Calculated properties

DFT (PBEsol) gives K substituting for Sr in Sr2HfRuO6 [I4/m] (1 in 6) an a of 5.626 Å, a length of lattice vector c of 8.022 Å, an average distance from the impurity site to the 12 nearest atoms of 2.865 Å and a per-atom volume change ΔV/V_0 of 0.055 %.
DFT (PBE) predicts that a (1 0 0)-oriented surface of Hf2Pd [I4/mmm] (t_film = 9.8 Å) (remark: doubtful: it includes the strain energy of another functional's geometry) has a surface energy σ of 2.02 J m-2.
optB88-vdW predicts that neutral Va_{O} (next to 3 V) in Al3V3C4O4 [Pm] (28 atoms/cell) has a mean density of states in a window of roughly ±0.4 eV centred on E_F of 0.364 states/eV per atom, a spin polarization P close to the Fermi level of 52.39 %, a total magnetic moment per cell of 4.674 Bohr magnetons and a largest atomic spin magnetic moment of 1.383 Bohr magnetons.
vdW-DF predicts that a nanosheet of ordered W0.5Mo0.5O3 [Pm] (number of layers: 1) (remark: doubtful) has an EA of 6.97 eV.
PET-MAD-S 1.6 (machine-learned potential) predicts that Ca3Ag3AsP2 [P-6] has a G_Hill of 40.92 GPa, an isotropic Young's modulus in the Voigt–Reuss–Hill (VRH) scheme of 102.0 GPa, a highest Gamma-point phonon wavenumber of the calculated cell of 250.5 cm⁻¹, an energy of mixing ΔE_mix (reference states: CaAgAs and CaAgP, both in space group P-62m) of 3.022 meV atom⁻¹, a ν_VRH of 0.246 and a longitudinal wave velocity of the polycrystalline aggregate of 4.809 km/s.
DFT (PBEsol) predicts that a (0 1 0)-oriented surface of NaHfGa8 [C2/m] (t_film = 4.5 Å) has a workfunction of 3.95 eV.
r2SCAN meta-GGA gives CaPbZrHfO6 [R3m] (remark: doubtful: the cell and its end members may not have kept one structure) an energy of mixing ΔE_mix (reference states: Pb2ZrHfO6 and Ca2ZrHfO6, both in space group R3m) of 3.635 meV atom⁻¹.
PET-MAD-S 1.6 (machine-learned potential) gives a (11-20)-oriented surface of ordered Zr0.25Ti0.75N [R-3m] (t_film = 4.6 Å) a surface energy σ of 3.08 J m-2.